DFT results

cubic cadmium sulphide [F-43m], +2% equibiaxial strain in (111)
functional: WC
computed smallest direct gap: 0.794 eV
experimental value: unstrained CdS (sphalerite, F-43m): band gap 2.42 eV (298 K)

Na3NbS2Se2 [Fmm2]
functional: r2SCAN+rVV10
computed smallest direct gap: 1.750 eV